Computed values

## Hf2NTi [P63/mmc]
r²SCAN results
shear modulus: 88 GPa
Young's modulus: 222 GPa

## DyTh2 [P-3m1]
r²SCAN results
volume: 32.1 Å³/atom